crystal	system	functional	remark	result
amorphous In-Zn oxide (In:Zn = 5:1)	In atom (neighbours O at 2.06, 2.10, 2.14, 2.17 and 2.50 Å; nearest metal In at 3.15 Å; 2.62 Å from the defect) at interstitial H (charge +1; as a hydroxyl; nearest metals Zn at 2.4 Å, In at 2.6 Å, In at 2.7 Å, In at 3.0 Å and In at 3.1 Å)	LAK on r2SCAN geometries	such values missed their lab check, which had only other elements; a learned potential made the glass; the sign means little, as η is near 1	C_Q(¹¹⁵In) 263 MHz; η (EFG) 0.99
SiCl3N(C(CH3)(NCH3))(CH3) adsorbed on Co/Si-terminated CoSi2(110)	-	detailed balance with unit sticking on optB88-vdW//rev-vdW-DF2	the same calculation in rev-vdW-DF2 missed its lab check on binding energies; a lower, chelated state may have been missed	log₁₀ of the desorption rate coefficient in s⁻¹ at 200 °C 10.6; log₁₀ of the desorption rate coefficient in s⁻¹ at 300 °C 12.1; log₁₀ of the desorption rate coefficient in s⁻¹ at 400 °C 13.1
interstitial O near the interface of amorphous Al2O3 on monolayer MoS2	2.1 Å into the amorphous Al2O3 from interface 1, bonded to 1 Al + 1 O at charge +2, bonded to 2 Al + 1 H at charge -2	TASK	one site in one model; the glass itself may hold the carrier; the defect moves or rebonds away from this site; the same calculation in HSE06 missed its lab check	(0/-2) charge transition level above the VBM of monolayer MoS2 0.90 eV
4H-silicon carbide	defect pair of a germanium-on-silicon substitution and an aluminum-on-silicon substitution, 4H polytype, charge 0, spin 1/2, on the hexagonal site of Si and the hexagonal site of Si, about C1 symmetry, nucleus: Ge with 4 C at 1.95 to 1.98 Å, part of the defect, 4.84 Å from the atom with the most spin	PBEsol on HSE06 geometries	probably depends on the cell's size; the isotropic part lacks core polarization	a_iso(⁷³Ge) 4.27 MHz; uniaxial part (A∥ − A_iso)/2 of the Ge-73 hyperfine tensor -1.10 MHz